Formula  System  Functional  Remark  Result
a-SiO₂ with a surface OH coverage of 4.1 per nm²  reaction O-H* + Ru(EtCp)2 → O-Ru(EtCp)* + EtCpH (Ru(EtCp)2 = bis(ethylcyclopentadienyl)ruthenium) at a full inhibitor layer of butyl(dimethylamino)dimethylsilane (bound by SiMe2(nBu)(NMe2) + H* → SiC6H15* + C2H7N; 2.1 per nm²), A = 1.45 nm², P = 10 Pa  transition-state theory on r²SCAN+rVV10  not checked against measurements; one patch of a glass that a learned potential made; the separated products may be too high; the slab has a lower form; with estimated vibrations  log10 of the prefactor of desorption of the gaseous product in s⁻¹ (250 °C) 20.5; log10 of the rate constant of desorption of the gaseous product in s⁻¹ (250 °C) 12.6
clean (110) facet of W  reaction Hf(NMe2)4 → Hf(NMe2)3* + NMe2* (Hf(NMe2)4 = tetrakis(dimethylamido)hafnium) at a full inhibitor layer of phenylphosphonic acid (bound by PhPO3H2 → PC6H6O3* + ½ H2; 2.0 per nm²), A = 1.48 nm², P = 10 Pa  transition-state theory on optB88-vdW//r²SCAN+rVV10  not checked against measurements; from a constrained structure, not a true saddle; other bonds change too; with estimated vibrations  log10 of the net rate per site in s⁻¹, ignoring competing reactions (150 °C) -24.0; log10 of the net rate per site in s⁻¹, ignoring competing reactions (250 °C) -20.8; log10 of the net rate per site in s⁻¹, ignoring competing reactions (350 °C) -18.5
bare (100) face of TiN  RuO4 adsorbed on a full inhibitor layer of methanesulfonic acid (bound by MeSO3H → CH3SO3* + ½ H2; 5.6 per nm²), 1.78 nm² periodic slab model  r²SCAN+rVV10  not checked against measurements; its electronic state is in doubt; the adsorbed precursor is ionized, so this holds only at about one per cell  molecular adsorption energy (negative if bound) -0.74 eV
HfO₂(1̄11) (monoclinic, hydroxylated, terminal OH 2.3/nm², bridging OH 2.3/nm²)  reaction O-H* + MoCl5 → O-MoCl4* + HCl (with that O pulled off the surface), A = 1.31 nm², P = 10 Pa  transition-state theory on r²SCAN+rVV10  this method missed its lab check on sticking probabilities; a lower path may exist; other bonds change too; with estimated vibrations  log10 of the reverse rate constant in s⁻¹ (250 °C) -0.7; log10 of the reaction probability per collision (250 °C) 0.0
clean (0001) facet of Ru  reaction Ru(acac)2(CO)2 → Ru(acac)2(CO)* + CO* (Ru(acac)2(CO)2 = bis(acetylacetonato)dicarbonylruthenium) at a full inhibitor layer of butanethiol (bound by BuSH → C4H9S* + ½ H2; 5.7 per nm²), less one molecule per cell,, A = 1.57 nm², P = 10 Pa  transition-state theory on optB88-vdW//r²SCAN+rVV10  not checked against measurements; a higher saddle may lie on the way; a product has no bond to the surface, and might desorb; from a constrained structure, not a true saddle; other bonds change too; the inhibitors move aside, over an unknown barrier; the product can fall back, so it assumes a further step that takes 1 s; with estimated vibrations  log10 of the net rate per site in s⁻¹, ignoring competing reactions (150 °C) -34.0; log10 of the net rate per site in s⁻¹, ignoring competing reactions (250 °C) -30.5; log10 of the net rate per site in s⁻¹, ignoring competing reactions (350 °C) -28.1
clean (111) facet of Cu  reaction Ru(tmm)(CO)3 → Ru(tmm)(CO)2* + CO* (Ru(tmm)(CO)3 = tricarbonyl(trimethylenemethane)ruthenium) at a full inhibitor layer of HCOOH (bound by HCOOH → CHO2* + ½ H2; 6.7 per nm²), less one molecule per cell,, 1.48 nm² periodic slab model  r²SCAN+rVV10  not checked against measurements; the inhibitors move aside, over an unknown barrier  reaction energy (from the separated reactants to the adsorbed products) 0.02 eV